Calculated properties

## AlIn₃As₄ [P4̄3m, cubic], Auᵢ center, an ordered alloy
DD-RSH-CAM results
distance from the Au atom to its nearest neighbour, As (charge +1): 2.57 Å